Computed values

Ta3W (Immm), dilute-limit Ru incorporation
functional: r2SCAN meta-GGA
E_sol(Ru_W): -1.31 eV
enthalpy of solution of Ru substituting for W at the solubility limit: 0.01 eV
Ru_W defect relaxation volume ΔV_rel: -3.1 Å^3
solute–vacancy binding energy of Ru substituting for W: 0.30 eV